{"formula": "cubic Fr₂MoAgI₆", "sg": "No. 225", "xc": "optPBE-vdW", "Poisson's ratio (Hill average)": 0.326, "longitudinal speed of sound in a polycrystal [km/s]": 2.394, "transverse speed of sound in a polycrystal [km/s]": 1.216, "elastic Debye temperature [K]": 117.3}
{"formula": "orthorhombic HfNb₂Mo", "sg": "No. 71", "xc": "DFT-PBEsol", "Poisson's ratio (Hill average)": 0.352, "longitudinal speed of sound in a polycrystal [km/s]": 4.827, "transverse speed of sound in a polycrystal [km/s]": 2.306, "elastic Debye temperature [K]": 296.2}
{"formula": "tetragonal HfNb₂O₄", "sg": "No. 141", "xc": "PET-OMat-S (machine-learned potential)", "Poisson's ratio (Hill average)": 0.386, "longitudinal speed of sound in a polycrystal [km/s]": 5.322, "transverse speed of sound in a polycrystal [km/s]": 2.298, "elastic Debye temperature [K]": 341.5}
{"formula": "HgF2", "sg": "Fm-3m", "xc": "DFT-PBEsol", "Poisson's ratio (Hill average)": 0.426, "longitudinal speed of sound in a polycrystal [km/s]": 3.649, "transverse speed of sound in a polycrystal [km/s]": 1.306, "elastic Debye temperature [K]": 182.3}
{"formula": "cubic TiPtSi", "sg": "No. 216", "xc": "PET-OMAD-S (machine-learned potential)", "Poisson's ratio (Hill average)": 0.331, "longitudinal speed of sound in a polycrystal [km/s]": 5.470, "transverse speed of sound in a polycrystal [km/s]": 2.749, "elastic Debye temperature [K]": 359.8}
{"formula": "orthorhombic Sr₂NiCu", "sg": "No. 38", "xc": "DFT-PBEsol", "Poisson's ratio (Hill average)": 0.264, "longitudinal speed of sound in a polycrystal [km/s]": 3.382, "transverse speed of sound in a polycrystal [km/s]": 1.916, "elastic Debye temperature [K]": 214.9}
{"formula": "cubic TaPtTl", "sg": "No. 216", "xc": "DFT-PBEsol", "Poisson's ratio (Hill average)": 0.349, "longitudinal speed of sound in a polycrystal [km/s]": 3.962, "transverse speed of sound in a polycrystal [km/s]": 1.909, "elastic Debye temperature [K]": 234.2}
{"formula": "ScHfAl4", "sg": "F-43m", "xc": "vdW-DF-cx", "Poisson's ratio (Hill average)": 0.175, "longitudinal speed of sound in a polycrystal [km/s]": 6.561, "transverse speed of sound in a polycrystal [km/s]": 4.119, "elastic Debye temperature [K]": 521.0}
{"formula": "rock-salt CsBr", "sg": "Fm-3m", "xc": "PET-OMAD-S (machine-learned potential)", "Poisson's ratio (Hill average)": 0.302, "longitudinal speed of sound in a polycrystal [km/s]": 2.259, "transverse speed of sound in a polycrystal [km/s]": 1.204, "elastic Debye temperature [K]": 111.4, "expt.": "CsBr (CsCl structure, Pm-3m): transverse speed of sound 1.393 km/s (polycrystal, derived from elastic constants and density, VRH average); CsBr (CsCl type, Pm-3m): longitudinal speed of sound 2.491 km/s (single crystal, 286 K, Hill average of single-crystal constants, ultrasonic pulse), Debye temperature 130 K (calorimetric); CsBr (phase not stated): Poisson's ratio 0.256 (polycrystal, 80 K, Hill average computed from single-crystal elastic constants)"}
{"formula": "Sr2NiCuAs2", "sg": "P-6m2", "xc": "DFT-PBEsol", "Poisson's ratio (Hill average)": 0.255, "longitudinal speed of sound in a polycrystal [km/s]": 4.651, "transverse speed of sound in a polycrystal [km/s]": 2.667, "elastic Debye temperature [K]": 318.1}
{"formula": "gallium antimonide", "case": "at 2 GPa", "xc": "DFT-PBEsol", "Poisson's ratio (Hill average)": 0.274, "longitudinal speed of sound in a polycrystal [km/s]": 4.263, "transverse speed of sound in a polycrystal [km/s]": 2.380, "elastic Debye temperature [K]": 261.2, "expt.": "GaSb (F-43m) at ambient pressure: longitudinal speed of sound 4.26 km/s (298 K), transverse speed of sound 2.52 km/s, Debye temperature 265 K; GaSb (sphalerite, F-43m) at ambient pressure: Poisson's ratio 0.3"}
{"formula": "cubic RuSn", "sg": "No. 221", "xc": "DFT-r2SCAN", "Poisson's ratio (Hill average)": 0.345, "longitudinal speed of sound in a polycrystal [km/s]": 5.028, "transverse speed of sound in a polycrystal [km/s]": 2.443, "elastic Debye temperature [K]": 320.7}
{"formula": "cubic LaPt₄Pd", "sg": "No. 216", "xc": "DFT-HSE06", "Poisson's ratio (Hill average)": 0.325, "longitudinal speed of sound in a polycrystal [km/s]": 4.141, "transverse speed of sound in a polycrystal [km/s]": 2.107, "elastic Debye temperature [K]": 267.8}
{"formula": "cubic Al₄As₃Bi", "sg": "No. 215", "xc": "DFT-r2SCAN", "Poisson's ratio (Hill average)": 0.253, "longitudinal speed of sound in a polycrystal [km/s]": 5.127, "transverse speed of sound in a polycrystal [km/s]": 2.948, "elastic Debye temperature [K]": 333.6}
{"formula": "cubic CrAl₄", "sg": "No. 229", "xc": "DFT-PBEsol", "Poisson's ratio (Hill average)": 0.203, "longitudinal speed of sound in a polycrystal [km/s]": 7.930, "transverse speed of sound in a polycrystal [km/s]": 4.841, "elastic Debye temperature [K]": 607.8}
{"formula": "orthorhombic Mo₂CoP", "sg": "No. 38", "xc": "DFT-PBEsol", "Poisson's ratio (Hill average)": 0.363, "longitudinal speed of sound in a polycrystal [km/s]": 6.522, "transverse speed of sound in a polycrystal [km/s]": 3.027, "elastic Debye temperature [K]": 431.3}
{"formula": "tetragonal PTO", "xc": "DFT-PBEsol", "remark": "doubtful: two programs disagree under PBEsol", "Poisson's ratio (Hill average)": 0.259, "longitudinal speed of sound in a polycrystal [km/s]": 4.245, "expt.": "Poisson's ratio 0.2 (tetragonal perovskite)"}
{"formula": "Ba2AlNbO6", "sg": "Fm-3m", "xc": "DFT-r2SCAN", "Poisson's ratio (Hill average)": 0.250, "longitudinal speed of sound in a polycrystal [km/s]": 7.020, "transverse speed of sound in a polycrystal [km/s]": 4.055, "elastic Debye temperature [K]": 574.9}
{"formula": "cubic Hf₃TaC", "sg": "No. 221", "xc": "DFT-PBEsol", "Poisson's ratio (Hill average)": 0.277, "longitudinal speed of sound in a polycrystal [km/s]": 4.575, "transverse speed of sound in a polycrystal [km/s]": 2.542, "elastic Debye temperature [K]": 323.3}
{"formula": "fcc metallic lead", "xc": "LAK", "Poisson's ratio (Hill average)": 0.377, "longitudinal speed of sound in a polycrystal [km/s]": 2.091, "transverse speed of sound in a polycrystal [km/s]": 0.930, "elastic Debye temperature [K]": 95.64, "expt.": "Poisson's ratio 0.43 (approximate), longitudinal speed of sound 1.96 km/s (298 K), transverse speed of sound 700 m/s (293 K), Debye temperature 88 K (fcc, 298 K)"}
{"formula": "ScZrW4", "sg": "F-43m", "xc": "DFT-HSE06", "Poisson's ratio (Hill average)": 0.329, "longitudinal speed of sound in a polycrystal [km/s]": 4.963, "transverse speed of sound in a polycrystal [km/s]": 2.507, "elastic Debye temperature [K]": 317.6}
{"formula": "L12 ZrPt3", "sg": "Pm-3m", "xc": "DFT-PBEsol", "Poisson's ratio (Hill average)": 0.297, "longitudinal speed of sound in a polycrystal [km/s]": 4.822, "transverse speed of sound in a polycrystal [km/s]": 2.592, "elastic Debye temperature [K]": 342.2}
{"formula": "NaCl-type indium(III) phosphide", "xc": "DFT (LDA)", "Poisson's ratio (Hill average)": 0.343, "longitudinal speed of sound in a polycrystal [km/s]": 4.632, "transverse speed of sound in a polycrystal [km/s]": 2.263, "elastic Debye temperature [K]": 279.1, "expt.": "InP (F-43m): Poisson's ratio 0.36, longitudinal speed of sound 5.13 km/s, Debye temperature 425 K; InP (zincblende, F-43m): transverse speed of sound 3.1 km/s (300 K)"}
{"formula": "cubic Ba₂GaNbO₆", "sg": "No. 225", "xc": "DFT-r2SCAN", "Poisson's ratio (Hill average)": 0.267, "longitudinal speed of sound in a polycrystal [km/s]": 6.607, "transverse speed of sound in a polycrystal [km/s]": 3.723, "elastic Debye temperature [K]": 522.7}